Computed values

diindium selenide (P-3m1, no. 164), -0.5% isotropic strain within the (11-20) plane / HSEsol / density of electronic states g(E) within roughly 0.2 eV on either side of the Fermi level: 0.272 states/eV per atom / average Fermi velocity: 9.340 10⁵ m/s
Y2SeO5 (Aem2) / SevenNet-l3i5+D3(BJ) (machine-learned potential) / softest optical mode frequency at q = 0 (negative if unstable): -91.93 cm⁻¹
BiO6Sr2Y (C2/m, no. 12) / DFT (PBEsol) / static relative permittivity: 28.3
SSe3Zn4 (Cm, no. 8) / r2SCAN meta-GGA / computed energy gap: 1.97 eV
ruthenium(VIII) oxide (I-42m, no. 121), external pressure of 1.5 GPa / HSE06+D3 / lattice constant a: 4.340 angstrom / lattice constant c: 7.915 angstrom / mass density: 3.678 g/cm3 / ⟨dNN⟩: 1.669 angstrom / minimum first-shell coordination distance d_min of Ru: 1.669 angstrom / longest center-to-vertex distance in the Ru coordination polyhedron: 1.669 angstrom; vs observed: RuO4 (monoclinic, C2/c) at ambient pressure: density = 3.29 g/cm³ (298 K)
As4GaIn4P (Imm2, no. 44), -0.8% strain applied along the [010] axis / BEEF-vdW / softest optical mode frequency at q = 0 (negative if unstable): 42.54 cm⁻¹
CInMoTi (P-6m2, no. 187) / r2SCAN meta-GGA / electrical resistivity at 300 K: 41.7 μΩ-cm
SeV2 (P4/nmm, no. 129), using the V2Te cell parameters / HSE03+SOC / computed energy gap: 0.00 eV
CuS3SrY (Cmcm, no. 63) / DFT-LDA / enthalpy of formation: -1.88 eV/atom
TaTi2W3 (P4/mmm) / vdW-DF2 / density of electronic states g(E) within roughly 0.2 eV on either side of the Fermi level: 1.471 states/eV per atom
O4SiSn (I4_1/a, no. 88) / LAK / computed direct gap Eg,dir: 3.318 eV
CaI6RbSb (P312, no. 149), +1.5% equibiaxial strain in (0001), other strain components zero / HSE06 hybrid DFT / computed direct gap Eg,dir: 3.276 eV / elastic strain energy: 1.877 meV per atom / ⟨σ∥⟩ (tension positive): 0.392 GPa
CdMgSSe (P1, no. 1) / r2SCAN meta-GGA / enthalpy of formation: -1.12 eV/atom
SrTiSi2O7 (Cmcm) / HSE12 / computed direct gap Eg,dir: 6.407 eV
scandium orthovanadate (P2/c, no. 13), external pressure of 6 GPa / DFT (PBEsol) / static relative permittivity: 25.4
C3Nb3W (R3m, no. 160) / DFT (PBEsol) / computed energy gap: 0.00 eV
TiIrRhAl (I-4m2) / DFT (PBEsol) / V/N: 14.0 A^3/atom
Ca4BiTe2Br (I4/mmm) / BEEF-vdW / V/N: 33.6 A^3/atom
Bi4SSeTe4 (Pm, no. 6) / rVV10 / V/N: 33.3 A^3/atom
LuCoC2 (Amm2) / DFT (PBEsol) (remark: doubtful: the differences between the cells may be largely numerical noise or rounding; without LO-TO splitting) / ω_max(Γ): 1326 cm⁻¹
Y2InGe (Amm2), on the lattice of La2InGe / r2SCAN meta-GGA / ⟨dNN⟩: 3.078 angstrom / average of the 7 shortest interatomic distances from the Y site: 3.335 angstrom
GaAl2P3 (Imm2) / PET-MAD-S 1.6 (machine-learned potential) / Debye temperature from elastic wave velocities: 489.4 K
BiCu2LaO2Se2 (P4mm, no. 99) / SevenNet-l3i5 (machine-learned potential) / V/N: 18.2 A^3/atom
NaTlCu2Te2 (P-3m1) / DFT-LDA / harmonic mean of the directional hole effective masses: 0.149 m0